HISS predicts that the (010) surface plane of URuB4 [Cmmm] (9.3 Å thick film) has a density of states within about 0.2 eV of the Fermi energy of 0.207 states/eV per atom.
r²SCAN+SOC predicts that Nb [Im-3m] has a density of states within about 0.4 eV of the Fermi energy of 1.411 states/eV per atom.